Relaxed structures from a DFT study of interstitial O near the interface of HfO2/SiO2 on Si(110)

They can include metastable forms and reference structures, such as a clean host or a free molecule. Learned potentials proposed many of the starting structures, and made any amorphous part.

A periodic cell (H8Hf68O261Si244), relaxed in HSE06:
581
Lattice="10.8885 11.549 0 -10.8885 11.549 0 -0.6497 0.8591 35.8661" pbc="T T T"
Si 2.386 5.863 0.184
Si 2.53 9.867 0.248
Si 2.384 17.395 0.168
Si -2.877 6.008 0.28
Si 1.163 7.916 0.334
Si -4.195 7.974 0.276
Si 6.705 7.97 0.27
Si -8.364 9.851 0.273
Si -3 10.033 0.347
Si -4.145 15.497 0.336
Si -2.888 17.533 0.303
Si 1.157 19.447 0.325
Si 7.89 10.036 0.353
Si 6.759 15.517 0.365
Si 1.109 3.94 0.541
Si 1.213 11.777 0.548
Si -4.405 11.925 0.509
Si 6.49 11.93 0.54
Si -2.795 13.589 0.509
Si 8.095 13.601 0.542
Si -8.298 13.682 0.452
Si 2.576 13.684 0.475
Si 1.097 15.487 0.547
Si -9.659 11.775 0.575
Si 3.918 5.963 2.086
Si 3.913 17.509 2.082
Si -5.598 7.904 2.195
Si 5.296 7.907 2.188
Si -7.013 9.794 2.238
Si 3.878 9.799 2.222
Si -1.554 5.977 2.271
Si -0.177 7.919 2.294
Si -1.573 9.852 2.275
Si -5.549 15.611 2.264
Si 5.343 15.619 2.281
Si -1.569 17.522 2.291
Si -0.182 19.458 2.289
Si -1.564 21.401 2.276
Si -1.453 2.099 2.435
Si -0.194 4.055 2.449
Si -0.137 11.72 2.443
Si -5.72 11.752 2.392
Si 5.168 11.754 2.412
Si -1.467 13.645 2.416
Si -6.969 13.724 2.372
Si 3.922 13.727 2.382
Si -0.127 0.171 2.465
Si -0.208 15.602 2.451
Si 2.585 5.987 4.116
Si 2.581 17.533 4.113
Si -2.885 5.994 4.207
Si -4.279 7.889 4.167
Si 1.182 7.891 4.214
Si 6.609 7.894 4.165
Si -8.33 9.791 4.21
Si -2.906 9.807 4.214
Si 2.559 9.794 4.197
Si 7.988 9.808 4.214
Si -4.26 11.733 4.236
Si 6.634 11.734 4.247
Si -4.241 15.618 4.22
Si 6.653 15.621 4.23
Si -2.895 17.543 4.22
Si 1.179 19.437 4.21
Si 1.202 4.089 4.31
Si -9.647 11.733 4.316
Si 1.237 11.734 4.296
Si -8.354 13.706 4.266
Si -2.916 13.667 4.256
Si 2.532 13.706 4.27
Si 7.977 13.669 4.266
Si 1.196 15.636 4.307
Si -1.534 5.987 6.137
Si 3.909 5.979 6.093
Si -5.614 7.887 6.102
Si 5.272 7.893 6.098
Si -6.958 9.81 6.132
Si -1.537 9.809 6.143
Si 3.928 9.815 6.125
Si -5.617 11.747 6.144
Si 5.273 11.748 6.149
Si -5.61 15.611 6.131
Si 5.279 15.611 6.136
Si -1.537 17.535 6.142
Si 3.907 17.525 6.092
Si -1.535 21.359 6.145
Si -1.527 2.13 6.182
Si -0.171 4.067 6.221
Si -0.155 7.893 6.153
Si -0.175 11.741 6.155
Si 10.715 11.742 6.167
Si -6.961 13.685 6.153
Si -1.53 13.677 6.174
Si 3.927 13.684 6.156
Si -0.174 15.615 6.219
Si -0.157 19.441 6.15
Si -2.904 5.983 8.041
Si -4.283 7.888 8.033
Si 6.606 7.891 8.026
Si -9.664 11.744 8.032
Si 1.22 11.744 8.024
Si -2.906 17.533 8.043
Si 1.207 4.052 8.14
Si 2.575 5.966 8.064
Si 1.225 7.904 8.063
Si -8.308 9.822 8.069
Si -2.919 9.808 8.062
Si 2.578 9.825 8.063
Si 7.971 9.81 8.063
Si -4.261 11.752 8.06
Si 6.629 11.754 8.065
Si -8.319 13.682 8.072
Si -2.894 13.678 8.102
Si 2.568 13.68 8.073
Si 7.997 13.68 8.108
Si -4.255 15.601 8.057
Si 1.204 15.599 8.136
Si 6.633 15.601 8.061
Si 2.573 17.514 8.063
Si 1.225 19.452 8.057
Si -1.475 5.998 9.902
Si 5.245 7.889 9.947
Si -0.195 11.729 9.864
Si -1.477 17.549 9.902
Si -0.189 23.278 9.871
Si -1.482 2.125 10.014
Si 3.915 5.933 10.027
Si -5.644 7.886 9.957
Si -0.14 7.918 9.97
Si -6.98 9.826 10.033
Si -1.54 9.816 9.972
Si 3.907 9.828 10.027
Si -5.625 11.753 9.973
Si 5.266 11.754 9.976
Si -6.997 13.688 10.02
Si -1.489 13.672 10.011
Si 3.889 13.686 10.02
Si -5.582 15.578 10.002
Si 5.301 15.578 10
Si 3.91 17.481 10.028
Si -0.139 19.469 9.963
Si -1.537 21.368 9.971
Si -0.161 4.074 10.071
Si -0.167 15.621 10.064
Si 1.121 11.729 11.747
Si -2.803 5.999 11.79
Si -4.188 7.879 11.784
Si 6.702 7.884 11.77
Si -9.76 11.731 11.754
Si -4.226 11.77 11.846
Si 6.672 11.772 11.847
Si 2.365 13.717 11.848
Si -4.033 15.574 11.801
Si 6.852 15.574 11.794
Si -2.803 17.552 11.791
Si 1.243 7.865 11.88
Si -2.86 9.825 11.933
Si 8.036 9.828 11.934
Si -8.517 13.72 11.851
Si 1.244 19.42 11.869
Si 2.547 5.94 11.982
Si -8.36 9.843 11.977
Si 2.517 9.843 11.962
Si -2.787 13.605 11.975
Si 8.107 13.613 11.973
Si 2.54 17.489 11.982
Si 1.033 4.071 12.125
Si 1.026 15.617 12.115
Si -5.514 15.655 13.528
Si 5.371 15.653 13.518
Si -5.731 11.99 13.607
Si 5.154 11.988 13.594
Si -7.05 13.898 13.599
Si 3.837 13.895 13.591
Si -5.5 7.999 13.691
Si 5.381 8.015 13.665
Si 4.095 9.929 13.733
Si -0.131 11.701 13.696
Si -0.128 23.271 13.699
Si -1.611 5.989 13.793
Si 4.075 6.011 13.793
Si -0.083 7.774 13.785
Si -1.403 9.678 13.83
Si -6.776 9.922 13.756
Si -1.607 17.546 13.791
Si 4.067 17.554 13.792
Si -0.075 19.335 13.774
Si -1.395 21.244 13.836
Si -1.665 1.907 14.1
Si -0.44 3.995 14.148
Si -1.663 13.436 14.099
Si -0.454 15.534 14.127
O 1.224 11.845 14.676
O -9.654 11.895 14.669
H 5.868 12.233 14.847
H -4.996 12.255 14.845
H -2.599 6.195 14.888
O 6.358 8.356 14.939
H -2.598 17.756 14.882
O -4.535 8.299 14.988
O -7.593 14.342 15.126
O 3.299 14.331 15.121
O 0.799 7.784 15.205
O -5.256 15.517 15.197
O 5.636 15.51 15.185
O 0.852 19.356 15.166
O 3.51 5.486 15.283
O -2.136 9.304 15.268
O 3.509 17.022 15.281
O -2.138 20.895 15.273
O -7.01 9.708 15.384
O 3.863 9.723 15.363
O -2.611 13.001 15.405
O 8.248 13.037 15.388
O 0.235 15.765 15.634
O 0.244 4.242 15.66
Si -6.78 15.595 15.84
Si 4.114 15.582 15.835
Si -3.607 9.21 15.937
Si 7.27 9.244 15.923
O -4.026 10.774 16.085
O 6.855 10.806 16.111
Si -9.618 11.547 16.233
Si 1.241 11.522 16.246
O 0.451 21.709 16.346
O 0.42 10.137 16.387
Si 0.935 20.18 16.542
Si 0.914 8.61 16.578
Si -3.245 12.101 16.619
Si 7.628 12.15 16.619
Si -7.435 9.913 16.907
Si 3.439 9.9 16.888
O 2.682 11.334 16.937
O -8.178 11.354 16.924
O -10.362 12.692 17.031
O 0.497 12.686 17.017
Si -0.13 4.503 17.199
O 2.421 8.662 17.162
Si -0.154 16.047 17.164
O 2.419 20.234 17.185
O 7.165 8.5 17.335
O -1.513 16.927 17.306
O -1.48 5.391 17.367
O -3.678 8.515 17.379
O -6.85 15.489 17.431
O 4.061 15.475 17.423
O -4.33 12.932 17.512
O 6.556 12.988 17.524
O 8.804 11.672 17.627
O -0.062 19.6 17.642
O -0.022 8.028 17.729
O -2.097 11.603 17.652
O -0.466 3.163 18.028
O 1.055 5.244 18.023
O -0.478 14.718 18.017
O 1.022 16.826 17.955
O -6.361 9.93 18.118
O 4.511 9.9 18.101
Si 0.486 1.934 18.41
Si 0.474 13.486 18.393
O -3.85 17.454 18.61
Si -2.224 5.764 18.729
O -3.815 5.897 18.681
Si -2.26 17.328 18.658
O -8.947 13.876 19.025
O 1.928 13.882 18.998
Si -4.341 13.342 19.083
Si 6.539 13.376 19.104
O -1.913 18.9 19.111
O -1.888 7.34 19.182
Hf -3.998 7.951 19.209
Hf -4.049 19.501 19.168
Si -0.413 19.569 19.193
Si -0.388 8.007 19.28
O -3.577 14.723 19.288
O 7.334 14.735 19.347
Hf -7.245 15.275 19.343
Hf 3.671 15.315 19.344
Hf -1.751 11.123 19.517
Hf 9.123 11.143 19.479
Si 1.235 5.522 19.631
O -0.102 12.567 19.637
Si 1.243 17.118 19.552
O -0.097 1.026 19.651
O 4.766 7.888 19.674
O -6.056 7.953 19.721
Si -6.625 9.521 19.687
Si 4.222 9.459 19.655
O -5.863 13.595 19.701
O 5.034 13.637 19.742
O 7.716 9.645 19.843
O 2.825 17.135 19.767
O 2.818 5.557 19.874
O 0.589 18.563 19.945
O 0.574 6.957 20.031
O -0.493 9.443 20.011
O -3.154 9.62 19.966
O -3.599 12.178 19.987
O 7.272 12.178 19.967
O -1.903 16.572 20.041
O -0.518 20.994 19.951
O -1.865 4.996 20.104
O 2.735 9.758 20.145
O -8.125 9.781 20.154
O 0.578 4.33 20.497
O 0.561 15.984 20.463
O -5.865 16.332 20.477
O 5.034 16.393 20.506
Hf -3.879 4.576 20.728
O 5.246 10.111 20.72
Hf -3.885 16.114 20.666
O -5.627 10.201 20.762
Hf 1.643 13.01 21.035
O -4.197 18.273 20.992
O -4.145 6.754 21.063
Hf -9.272 13.035 21.082
O 3.014 14.51 21.107
O -7.857 14.505 21.166
Hf 4.503 6.617 21.447
O 9.037 11.275 21.516
Hf 4.569 18.253 21.487
Hf 6.917 10.764 21.586
O -1.823 11.3 21.556
Hf -3.94 10.786 21.672
O -7.702 12.017 21.708
O 3.196 12.022 21.74
Hf -6.229 13.569 21.86
Hf 4.612 13.653 21.94
Hf -0.776 16.41 21.898
Hf -0.779 4.65 21.95
O -10.168 11.21 21.991
O 0.743 11.192 21.985
O -4.465 14.606 22.003
O 3.093 7.92 22.058
Hf 2.495 9.986 22.149
O 6.396 14.629 22.052
O -1.33 18.899 22.073
O 3.157 19.562 22.097
O -1.343 7.52 22.156
Hf -8.398 10.026 22.156
Hf -0.898 20.945 22.208
Hf -0.857 9.486 22.328
O -2.791 5.039 22.511
O -2.846 16.592 22.489
O -3.074 20.718 22.517
O 5.667 12.02 22.605
O -1.443 2.867 22.701
O -5.186 12.05 22.696
O -1.359 14.581 22.652
O -3.054 9.288 22.761
O 1.063 13.693 22.801
O 3.472 17.158 22.808
Hf -3.175 18.673 22.809
O 1.011 2.129 22.859
O 3.523 5.52 22.92
Hf -3.124 7.133 22.878
O 0.943 20.324 22.911
O 0.548 5.56 22.984
O 0.981 8.789 23.017
O 0.62 17.127 22.991
O 5.618 7.402 23.095
O -5.238 7.471 23.156
Hf 10.104 12.399 23.206
Hf -0.731 12.505 23.187
Hf 1.826 6.968 23.523
Hf 1.832 18.564 23.476
O 3.81 10.051 23.729
O -2.642 12.663 23.736
O 3.782 14.439 23.692
Hf -3.218 14.612 23.652
O -7.143 10.101 23.786
O -6.876 14.163 23.772
Hf 7.572 14.455 23.756
O 8.207 12.5 23.863
O -1.143 22.008 23.855
O -1.043 10.626 23.96
O -4.766 16.149 24.413
O 6.026 16.197 24.439
Hf -6.755 16.089 24.521
Hf 4.064 16.369 24.524
Hf 4.875 8.503 24.613
Hf -6.054 8.617 24.632
O 6.309 10.153 24.588
O -4.691 10.255 24.632
Hf 4.967 11.695 24.562
O -2.498 6.529 24.745
Hf -5.982 11.953 24.673
Hf 1.929 13.871 24.694
O -2.519 18.325 24.736
O 6.062 13.414 24.815
Hf -9.121 13.764 24.807
O 3.304 7.275 24.92
O 3.343 18.652 24.894
O 0.048 1.136 25.036
O 0.183 12.771 24.987
O 2.146 4.2 25.2
O -7.928 12.282 25.229
O 3.124 12.345 25.24
O -4.508 13.367 25.217
Hf -2.747 10.556 25.325
O 2.128 15.832 25.251
O 0.715 6.755 25.393
Hf 8.239 10.595 25.411
O 0.697 18.437 25.369
O -2.532 15.265 25.486
O -2.899 3.462 25.652
O -1.547 9.04 25.784
Hf -3.731 5.396 26.04
O -4.951 7.054 26.018
Hf -3.696 17.018 25.998
O -4.976 18.639 25.953
O -1.206 20.847 26.017
Hf -1.095 7.239 26.114
Hf -1.089 18.964 26.131
O -2.051 12.151 26.41
O 8.706 12.139 26.53
O -6.856 16.874 26.528
O -6.38 9.129 26.602
O 4.513 9.22 26.582
O -5.986 11.597 26.634
O 5.245 11.773 26.622
O 3.968 16.923 26.643
Hf -3.369 13.83 26.746
Hf 1.837 17.313 26.737
Hf 1.864 5.583 26.768
Hf 6.551 13.797 26.76
O -9.453 13.581 26.906
O 1.556 13.574 26.877
Hf -0.068 12.106 26.97
O 7.335 9.855 27.06
O -3.586 10.119 27.082
Hf -11.127 12.123 27.133
O -6.778 14.068 27.104
O 4.436 14.073 27.172
O -2.282 6.082 27.344
O 1.678 10.854 27.297
O -4.415 15.616 27.276
O -2.304 17.747 27.328
Hf 4.474 7.293 27.397
O -9.282 10.851 27.373
Hf -7.736 12.343 27.447
Hf 3.26 12.37 27.404
O 6.292 15.72 27.431
Hf -6.371 7.286 27.456
O 0.212 4.763 27.605
O 2.446 7.451 27.634
O 0.214 16.443 27.564
O 2.465 19.087 27.653
O -0.879 14.048 27.751
Hf -5.27 10.23 27.94
Hf 5.696 10.193 27.922
O -0.212 7.55 27.984
O -0.202 19.1 28.017
Hf 1.135 9.023 28.247
Hf -6.305 15.562 28.233
Hf 1.099 20.632 28.292
O 2.583 4.46 28.382
O -0.532 10.458 28.4
Hf 4.449 15.677 28.408
O 2.493 16.083 28.41
O -0.489 1.845 28.543
O -4.144 13.167 28.463
O -0.57 22.05 28.531
O 6.714 13.111 28.589
Hf 1.024 14.728 28.575
Hf 1.066 3.069 28.734
O -0.395 13.099 28.755
O -5.52 8.471 28.932
O 5.319 8.463 28.888
O -5.87 17.533 28.888
Hf -1.092 5.7 29.011
O 4.231 11.422 29.005
Hf -1.116 17.305 28.98
O 4.959 17.555 29.032
O -6.67 11.404 29.063
O 2.611 13.427 29.211
O -8.369 13.307 29.342
O -2.848 11.331 29.625
O -2.587 4.613 29.73
O -2.626 16.206 29.686
Si -1.402 10.641 29.778
O 7.988 11.276 29.758
Si -3.639 12.708 29.93
Si -1.42 22.201 29.908
Si 7.232 12.678 30.042
O 1.714 8.961 30.065
O 0.162 15.846 30.102
O 1.719 20.551 30.102
O 0.229 4.368 30.166
O -6.205 14.783 30.238
O -1.741 9.184 30.291
O 4.664 14.835 30.332
O -1.683 20.73 30.416
Hf 5.353 7.141 30.539
Hf -5.538 7.206 30.636
Hf -6.833 12.672 30.61
Hf 4.043 12.698 30.575
O -2.608 13.769 30.556
O -1.161 6.776 30.661
O 8.254 13.737 30.671
O -1.158 18.304 30.677
O -0.486 11.458 30.832
O -4.891 12.427 30.889
O -0.495 23.049 30.913
O 5.948 12.428 30.978
Si -2.744 15.315 31.019
O -3.689 19.064 30.999
Si -2.731 3.749 31.077
O -3.682 7.542 31.082
Si -2.127 7.933 31.209
Si -2.144 19.441 31.236
O 3.98 8.315 31.285
O -6.914 8.384 31.358
Si 2.402 8.455 31.463
Si 2.385 20.04 31.5
Si -5.736 15.563 31.631
O -6.138 17.096 31.61
O 0.42 2.322 31.684
Si 0.047 3.903 31.729
O 0.391 13.832 31.688
Si 0.023 15.412 31.685
Si 5.168 15.607 31.722
O 4.777 17.145 31.711
O -4.133 15.482 31.811
O 1.765 7.033 31.901
O 6.771 15.514 31.865
O 1.774 18.594 31.9
O -1.509 4.08 32.111
O 3.217 11.816 32.111
Si -0.262 12.4 32.114
O -1.53 15.62 32.069
O -7.602 11.77 32.17
Si -11.116 12.454 32.166
O 2.066 9.484 32.648
O 1.069 16.206 32.624
O 1.079 4.666 32.705
O -1.88 8.384 32.744
O 2.002 21.046 32.693
O -6.469 14.633 32.773
O 4.427 14.665 32.836
O -1.985 19.837 32.795
O -1.651 12.615 32.911
O 9.274 12.674 32.96
Si 2.251 11.009 33.124
O 0.794 11.691 33.089
O -10.038 11.773 33.138
Si 1.268 6.212 33.187
Si -8.617 11.014 33.168
Si 1.262 17.737 33.158
O -0.197 6.646 33.678
O -0.203 18.164 33.656
Si -1.322 7.712 34.081
Si -1.333 19.203 34.104
Si -6.531 14.601 34.408
O 2.256 6.437 34.473
Si -1.938 12.684 34.493
Si 8.95 12.706 34.531
Si 4.353 14.617 34.462
O 2.242 17.942 34.457
O -8.154 10.924 34.73
O 2.715 10.944 34.688
O -2.498 6.928 34.864
H 5.154 8.804 34.945
O -2.714 11.32 34.916
O 8.163 11.337 34.916
O -2.751 14.026 34.918
O 8.136 14.047 34.949
O -8.067 14.612 34.914
O 2.81 14.627 34.942
O -5.768 15.948 34.918
O -2.459 18.398 34.931
H -5.744 8.802 34.951
O -0.643 8.846 35.013
O -5.849 13.238 34.977
O 5.031 13.251 35.021
O 5.114 15.964 34.969
O -0.647 20.364 35
O -0.51 12.802 35.202
O -0.524 1.25 35.261
H -0.496 4.634 35.278
H -0.496 16.166 35.275
